First-principles data

## NaAlZrO4 (I-4)
LDA results
theoretical band gap: 4.16 eV

## Si1 Ti3 Zn2 (P4/mmm, #123)
r2SCAN+SOC results
volume: 14.8 Å³ per atom

## N2 Y1 Zr1 (R-3m, #166)
r2SCAN+D3(BJ)+SOC results
formation energy: -2.06 eV per atom

## Rb3AuSeS (R3c)
LDA results
volume: 34.4 Å³ per atom

## C1 Sn1 Ti1 Zr1 (P6_3mc, #186)
PBEsol results
volume: 16.1 Å³ per atom

## ordered Sn0.5Si0.25Ge0.25 (Imm2, #44)
r2SCAN results
formation energy: 0.09 eV per atom

## LaYInZn (F-43m)
mBEEF results
formation energy: -0.49 eV per atom

## ordered AlP0.75As0.25 (P-4m2, #115)
PBEsol results
mean electron effective mass: 0.30 electron masses

## C1 Ge3 Si3 Sn1 (Cm, #8)
PET-OMAD-S (machine-learned potential) results
shear modulus (Hill average): 45.03 GPa
Young's modulus (Hill average): 115.0 GPa
highest zone-centre vibration of the computed cell: 605.5 cm⁻¹
energy of mixing from SnSi6C and SnGe6C in the Cm structure: 23.88 meV/atom
Poisson's ratio (Hill average): 0.277
Vickers hardness (empirical estimate): 6.799 GPa

## Al2 Ca1 Pt3 (P6/mmm, #191)
HSE06 results
formation energy: -1.19 eV per atom

## Al4 Nb1 Zr1 (F-43m, #216), ε_biax = +1% in the (001) plane, all other strains zero
HSE06 results
density of states within about 0.2 eV of the Fermi level: 0.356 states/eV per atom
energy relative to the unstrained cell: 3.408 meV/atom
mean in-plane stress, positive in tension: 3.237 GPa

## InVO4 (P2/c), on the lattice of InTaO4
MS-PBEl results
theoretical band gap: 1.82 eV